First-principles data

r2SCAN on r2SCAN+rVV10 geometries run on bare Mo(110), surface Mo atom (bonded to 10 Mo, and to Mo and Cl of the adsorbate; level with the adsorbate-free surface's top heavy atom; one of 3 alike) beside the adsorbed product of the step MoCl4* → MoCl3* + Cl* (earlier: MoCl5 dissociates at its bond to Cl), coverage 0.89 per nm² (remark: the product may have lower forms) finished: ground-state Bader charge of Mo = 0.14 e, final-state Bader charge of Mo, including the core-hole charge = -0.32 e, spread of the Mo 3d5/2 initial-state shifts across like atoms (highest minus lowest) = 0.31 eV